DFT (r2SCAN) run on NiPdAl2 (No. 123) finished: reflectivity (450 nm) = 40 %, reflectivity (550 nm) = 29 %, reflectivity (633 nm) = 42 %, reflectivity (650 nm) = 48 %
DFT (r2SCAN) run on Sc3IrGaAl2Ge2 (No. 38) finished: second-order elastic constant C11 = 226 GPa, second-order elastic constant C12 = 71.6 GPa, second-order elastic constant C13 = 74.3 GPa, second-order elastic constant C22 = 203 GPa, second-order elastic constant C23 = 56.8 GPa, second-order elastic constant C33 = 202 GPa
r2SCAN+rVV10 run on C2H3ClCuN (No. 62) finished: effective mass of holes in the b direction = 2.3 m_0, mh* along a = 18 m_0
DFT (r2SCAN) run on La2MnNi3Sb4 (No. 115) finished: mean atoms-in-molecules (AIM) basin volume for La = 22.6 Å3, mean atoms-in-molecules (AIM) basin volume for Mn = 14.7 Å3, mean atoms-in-molecules (AIM) basin volume for Ni = 15.7 Å3, mean atoms-in-molecules (AIM) basin volume for Sb = 25.9 Å3